Calculated properties

Crystal, Space group, Case, Method, Remark, Result
CuIr4Y2P3, "P-4m2, #115", "neutral Cu-site vacancy, calculated in a cell of 40 atoms", r2SCAN+SOC, -, DOS near E_F (about ±0.4 eV) 0.316 states/eV per atom
Mo3Se2S2Te2, "Cm, #8", -, r2SCAN+rVV10, -, bulk modulus K 48 GPa
6R-TaSe2, -, "Ru-for-Ta substitution (site 1 of 2), sublattice concentration 1/8", BEEF-vdW, doubtful: it includes the strain energy of another functional's geometry, substitutional energy 0.7 eV
Co5Ta4(1 0 0), "I4/mmm, #139", thickness t = 4.0 Å, HSE06, -, net spin moment 0.9 μB/atom
MoW3Se3Te5, "P3m1, #156", "Bi-for-W substitution (next to 6 Se), sublattice concentration 1/9", r2SCAN+rVV10, -, a-axis lattice constant 3.525 Å; unit-cell edge length c 27.38 Å; avg. dopant–NN distance (6 neighbors) 2.860 Å; ΔV_atom/V_atom 3.723 %
TaW2Mo, Imm2, "(010) surface, 4.5 Å film", vdW-DF3-opt1, -, DOS near E_F (about ±0.2 eV) 1.250 states/eV per atom
Al2CaO4, "P2_1/m, #11", "Ta-for-Ca substitution, sublattice concentration 1/4", LDA, -, net magnetic moment of the simulation cell (spin only) 1 Bohr magnetons; largest atomic spin magnetic moment 0.745 Bohr magnetons
AlPt6Mg, "P4/mmm, #123", "neutral Mg antisite on the Pt site (next to 4 Al and 8 Pt), calculated in a cell of 32 atoms", MS-PBEl, -, DOS near E_F (about ±0.4 eV) 0.605 states/eV per atom